Computed values

According to DFT (r2SCAN), amorphous Si33Te67 (remark: a learned potential made the glass) has a static dielectric constant of 10.589. At the DFT (r2SCAN) level, amorphous 77HfO₂–23TiO₂ (mol%) (remark: a learned potential made the glass) shows a static dielectric constant of 21.722. At the DFT (r2SCAN) level, amorphous 59.1Ta₂O₅–14.8Y₂O₃–26.1HfO₂ (mol%) (remark: a learned potential made the glass) shows a static dielectric constant of 17.993. At the DFT (r2SCAN) level, amorphous Si₀.₆₃B₀.₂₁Mg₀.₁₆O₁.₂₁₉N₀.₃₄₄ (remark: a learned potential made the glass) shows a static dielectric constant of 5.766. At the DFT (r2SCAN) level, amorphous 78ZnO–22Al₂O₃ (mol%) (remark: a learned potential made the glass) shows a static dielectric constant of 9.837. At the DFT (r2SCAN) level, amorphous Ge₁₉Se₅₅Te₂₆ (remark: a learned potential made the glass) shows a static dielectric constant of 13.310. According to DFT (r2SCAN), amorphous As₁₅Ge₁₂Se₆₃Te₁₀ (remark: a learned potential made the glass) has a static dielectric constant of 10.443. At the DFT (r2SCAN) level, amorphous Ge₃₄In₁₀Te₅₆ (remark: a learned potential made the glass) shows a static dielectric constant of 25.813. According to DFT (r2SCAN), amorphous Y₄₀O₆₀ (remark: a learned potential made the glass) has a static dielectric constant of 17.94 and an electronic dielectric constant of 3.91. According to DFT (r2SCAN), amorphous 69.5HfO₂–22Al₂O₃–8.5ZrO₂ (mol%) (remark: a learned potential made the glass) has a static dielectric constant of 16.775. At the DFT (r2SCAN) level, amorphous Al63P30Si7 oxide (remark: a learned potential made the glass) shows a static dielectric constant of 6.093. At the DFT (r2SCAN) level, amorphous 37Ta₂O₅–42.5BaO–20.5ZrO₂ (mol%) (remark: a learned potential made the glass) shows a static dielectric constant of 16.861. According to DFT (r2SCAN), amorphous Al₀.₅₂Hf₀.₄₈O₀.₇₉₉N₀.₆₂₈ (remark: a learned potential made the glass) has a static dielectric constant of 16.425. According to DFT (r2SCAN), amorphous 63.9Ga₂O₃–36.1ZnO (mol%) (remark: a learned potential made the glass) has a static dielectric constant of 12.032. At the DFT (r2SCAN) level, amorphous 49.4HfO₂–20.5Al₂O₃–30.1SiO₂ (mol%) (remark: a learned potential made the glass) shows a static dielectric constant of 11.747. At the DFT (r2SCAN) level, amorphous 82SiO₂–18MgO (mol%) (remark: a learned potential made the glass) shows a static dielectric constant of 4.669. According to DFT (r2SCAN), amorphous 30.2In₂O₃–24.8Ga₂O₃–45SnO₂ (mol%) (remark: a learned potential made the glass) has a static dielectric constant of 15.380. At the DFT (r2SCAN) level, amorphous 69.4HfO₂–17.6La₂O₃–12.9BaO (mol%) (remark: a learned potential made the glass) shows a static dielectric constant of 21.862. According to DFT (r2SCAN), amorphous Ge27Se73 (remark: a learned potential made the glass) has a static dielectric constant of 7.708. At the DFT (r2SCAN) level, amorphous Si87K13 oxide (remark: a learned potential made the glass) shows a static dielectric constant of 4.552. At the DFT (r2SCAN) level, amorphous 38SiO₂–38TiO₂–24HfO₂ (mol%) (remark: a learned potential made the glass) shows a static dielectric constant of 12.468. According to DFT (r2SCAN), amorphous Si27Se73 (remark: a learned potential made the glass) has a static dielectric constant of 6.041. At the DFT (r2SCAN) level, amorphous 19.9Al₂O₃–39.7ZrO₂–17.1La₂O₃–23.3HfO₂ (mol%) (remark: a learned potential made the glass) shows a static dielectric constant of 20.258. At the DFT (r2SCAN) level, amorphous 63HfO₂–21.2Al₂O₃–15.8TiO₂ (mol%) (remark: a learned potential made the glass) shows a static dielectric constant of 18.005. According to DFT (r2SCAN), amorphous As₂₇Ge₁₅Se₄₃Te₁₅ (remark: a learned potential made the glass) has a static dielectric constant of 11.932. According to DFT (r2SCAN), amorphous Al₂₅Si₁₂.₅O₆₂.₅ (remark: a learned potential made the glass) has a static dielectric constant of 6.50 and an electronic dielectric constant of 2.54. At the DFT (r2SCAN) level, amorphous N₃₁H₂₆Si₂₃C₂₀ (2.621 g/cc) (remark: a learned potential made the glass) shows a static dielectric constant of 7.331. According to DFT (r2SCAN), amorphous 40.8La₂O₃–33.8SiO₂–25.4HfO₂ (mol%) (remark: a learned potential made the glass) has a static dielectric constant of 18.869. At the DFT (r2SCAN) level, amorphous Ta58Y34Zr8 oxide (remark: a learned potential made the glass) shows a static dielectric constant of 19.269. According to DFT (r2SCAN), amorphous Si₀.₈₈B₀.₁₂O₀.₂₉₂N₁.₀₉₉ (remark: a learned potential made the glass) has a static dielectric constant of 7.890. According to DFT (r2SCAN), amorphous 87.6SiO₂–12.4La₂O₃ (mol%) (remark: a learned potential made the glass) has a static dielectric constant of 7.790. At the DFT (r2SCAN) level, amorphous 62.1SiO₂–13K₂O–24.9MgO (mol%) (remark: a learned potential made the glass) shows a static dielectric constant of 6.206.